According to RPBE-D3//r²SCAN+rVV10, SiPh(OMe)3 adsorbed on 4H-SiC(0001), with one OH on each top Si atom (coverage 0.56 per nm², intact) (remark: not checked against measurements; an idealized termination) has an Ead (negative values indicate attraction to the surface) of -0.80 eV.
At the rev-vdW-DF2 level, the CHCCHCO adsorbate on Ru(10-11) (remark: this method missed its lab check) shows an adsorption energy, with more negative values meaning stronger binding of -5.24 eV and a ΔEf (vs. CH4(g), H2O(g), H2(g)) of 3.34 eV.
At the RPBE-D3//r²SCAN+rVV10 level, F2 adsorbed on non-crystalline SiO2 after drying, with strained, exposed Si atoms and 1.4 free OH per square nanometre (molecular adsorption, coverage 0.69 nm⁻²) (remark: the same calculation in r2SCAN+rVV10 missed its lab check; one small patch, and a learned potential made the glass; the surface is metastable, as it has a lower form; at best metastable, as a reacted form is lower in r2SCAN+rVV10) shows an Ead (negative values indicate attraction to the surface) of -0.09 eV.
At the ωB97M-V//r²SCAN+rVV10 level, Mo(CO)6 precursor or reactant on an unpassivated monoclinic ZrO2(-111) surface (molecular adsorption, coverage 0.75 nm⁻²) (remark: not checked against measurements) shows an Ead (negative values indicate attraction to the surface) of -1.27 eV.
At the r²SCAN+rVV10 level, clean p(2×2) Si(100) with tilted (buckled) surface dimers and adsorbed NF3 (molecular adsorption, coverage 0.85 nm⁻²) (remark: this method missed its lab check; at best metastable, as a reacted form is lower in r2SCAN+rVV10) shows an Ead (negative values indicate attraction to the surface) of -0.30 eV.
According to rev-vdW-DF2, atomic oxygen adsorbate on unpassivated TaC(100) (0.78 adsorbates per nm²) (remark: the same calculation in r2SCAN+rVV10 missed its lab check; a bond of the surface opens) has an Ead (negative values indicate attraction to the surface) of -6.27 eV and an energy of adsorption from half an isolated O2 molecule of -3.19 eV.
According to HSE06-D3//r²SCAN+rVV10, AlMe2(OiPr) adsorbed on hydroxylated monoclinic HfO2(-111), with 2.3 terminal OH, 2.3 bridging OH and 2.3 H2O per nm² (molecular adsorption, coverage 0.76 nm⁻²) (remark: not checked against measurements; counts from the monomer, though the vapour can be largely dimers) has an Ead (negative values indicate attraction to the surface) of -2.40 eV.
According to rev-vdW-DF2, the SiH2/NiSi(010) adsorption system, bare substrate, Pnma axes with b < a and b < c (molecular adsorption, coverage 0.89 nm⁻²) (remark: not checked against measurements; the thin slab distorts; the surface is metastable, as it has a lower form; at best metastable, as a reacted form is lower in r2SCAN+rVV10; a bond of the surface opens) has an Ead (negative values indicate attraction to the surface) of -3.60 eV.
At the rev-vdW-DF2//r²SCAN+rVV10 level, V(NEtMe)4 adsorbed on hydroxylated α-Al2O3(0001), with 15.3 bridging OH per nm² (molecular adsorption, coverage 0.73 nm⁻²) (remark: not checked against measurements) shows an Ead (negative values indicate attraction to the surface) of -0.83 eV.
At the rev-vdW-DF2 level, N2H4 on a (2×1)-O overlayer at threefold hollows on W(110), θ_O = 1/2 ML (molecular adsorption, coverage 0.88 nm⁻²) (remark: not checked against measurements) shows an Ead (negative values indicate attraction to the surface) of -1.54 eV.
According to optB88-vdW//rev-vdW-DF2, CH4 adsorbed on Ir(111) (remark: the same calculation in rev-vdW-DF2 missed its lab check) has an adsorption energy, with more negative values meaning stronger binding of -0.18 eV.
According to ωB97M-V//r²SCAN+rVV10, SiF4 adsorbed on β-Si3N4(0001) with 6.0 NH2 and 6.0 NH per nm² (coverage 0.67 per nm², intact) (remark: not checked against measurements) has an Ead (negative values indicate attraction to the surface) of -0.77 eV.